First-principles data

Compound, Space group, Theory, Result
CsVMoCl6, No. 156, r²SCAN+rVV10, max. atomic moment 2.26 Bohr magnetons; spontaneous magnetization 0.00 T
Rb2TlLuF6, No. 4, HSE06, calculated bandgap energy 6.37 eV
Bi4Th3O8S4, No. 139, r²SCAN+rVV10, volume per atom 18.4 Å³ per atom
Ge4P3H7, No. 1, r²SCAN, magnetic moment 0.00 μ_B/atom
Cs10Fe2O3Te5, P-3m1, r²SCAN+rVV10, max. atomic moment 3.40 Bohr magnetons; spontaneous magnetization 0.00 T; energy gain of the FM state over the most stable alternative spin configuration -451 meV per magnetic atom
Co2O3, No. 60, r²SCAN+U, magnetic moment 0.00 μ_B/atom
LiSbF6, R-3, HSE06, calculated minimum vertical gap between the valence and conduction bands 7.76 eV
SrLaInO4, No. 12, r²SCAN, ρ 6.23 g/cm3; decomposition energy (negative if stable) 44 meV per atom; cohesive energy of the solid 5.60 eV per atom
YTiGe, No. 129, PBE, bulk modulus K 87 GPa
Sr4Fe2Ti2O11, No. 9, r²SCAN, formation energy from the elements -2.94 eV per atom
EuPbBi2, No. 123, r²SCAN+rVV10, volume per atom 30.4 Å³ per atom
BaPoF4, No. 140, r²SCAN, volume per atom 19.9 Å³ per atom
BaBiO2Cl, No. 63, r²SCAN, formation energy from the elements -2.24 eV per atom
MgRuIrSb, No. 129, r²SCAN, volume per atom 15.5 Å³ per atom
HfGeCl8, P-1, HSEsol, magnetic moment 0.00 μ_B/atom
KLaZr2S6, No. 12, r²SCAN, volume per atom 30.4 Å³ per atom
Rb2Sn(CO3)2, No. 166, G₀W₀@r²SCAN, "calculated E_g,dir − E_g (G0W0, no excitonic effects) 0.24 eV"
LiMn2CuP2, No. 115, HSE06, formation energy from the elements -0.59 eV per atom
CsCoAuAs, No. 129, r²SCAN, formation energy from the elements -0.32 eV per atom
IrSeI, No. 198, optB86b-vdW, ρ 10.10 g/cm3; decomposition energy (negative if stable) 324 meV per atom; density of states at the Fermi level 0.63 per eV per atom
FeRhSb4, P2/m, r²SCAN, max. atomic moment 2.08 Bohr magnetons; spontaneous magnetization 0.00 T; magnitude of the spin polarisation P at the Fermi energy 0.0 %; energy gain of the FM state over the most stable alternative spin configuration -25 meV per magnetic atom
palmierite-type Sr3V2O8, -, an optimally tuned hybrid (PBE-based), SR exact-exchange weight from optimal tuning 22.5 %; quadratic spread of the Wannier function used to tune the functional 1.10 Å²
TmPdIn, No. 189, PBE, ρ 10.03 g/cm3; decomposition energy (negative if stable) -35 meV per atom; density of states at the Fermi level 0.76 per eV per atom
NaAgS, No. 129, r²SCAN, ρ 4.31 g/cm3; cohesive energy of the solid 2.96 eV per atom